Simulation summary

* trigonal AuRh₂ (space group #164): RPA@PBEsol (remark: doubtful: it includes the strain energy of another functional's geometry) energy of formation 0.15 eV per atom
* tetragonal NiTa₃W₂ (space group #123): r²SCAN-L computed band gap 0.00 eV